{"compound": "K₂O₆SbTa", "space_group": "P4/mmm", "method": "LDA", "electron effective mass [m_e]": 0.25}
{"compound": "intermetallic AgCu₂Al₆", "space_group": "P2/m", "method": "r²SCAN", "density [g/cm³]": 4.285, "mean distance to the nearest neighbour [Å]": 2.527, "lattice constant a [Å]": 5.130, "lattice constant b [Å]": 4.328, "lattice constant c [Å]": 6.965, "β of the conventional cell [°]": 96.10}
{"compound": "CaCdZnSb₂ (calcium cadmium zinc antimonide)", "space_group": "P3m1", "system": "ε_biax = -2% in the (0001) plane", "method": "rSCAN", "calculated band gap [eV]": 0.5}
{"compound": "Ba₂F₂Ni₂OS₂", "space_group": "I4/mmm", "method": "GGA-PBE", "density of states within about 0.2 eV of the Fermi level [states/eV per atom]": 0.534, "spin polarisation near the Fermi level [%]": 40.66, "largest spin moment on one atom [μB]": 0.677}
{"compound": "Ga3Al2N2As3", "space_group": "R3m", "system": "-0.75% uniaxial strain along [0001]", "method": "GGA-PBE", "volume [Å³/atom]": 18}
{"compound": "BaSrZr₂O₆ (barium strontium zirconium oxide)", "space_group": "R3m", "method": "GGA-PBE", "density [g/cm³]": 5.652, "mean distance to the nearest neighbour [Å]": 2.234, "lattice constant a [Å]": 5.931, "lattice constant c [Å]": 14.56, "mean distance from the Zr site to its 3 nearest neighbours [Å]": 2.079}
{"compound": "CoPtSi₄ (cobalt platinum silicide)", "space_group": "P4/mmm", "method": "GGA-PBE", "density [g/cm³]": 7.009, "mean distance to the nearest neighbour [Å]": 2.364, "lattice constant a [Å]": 3.860, "lattice constant c [Å]": 5.825, "mean distance from the Pt site to its 8 nearest neighbours [Å]": 2.504}
{"compound": "B2 MnNi", "method": "GGA-PBEsol", "bulk modulus [GPa]": 176}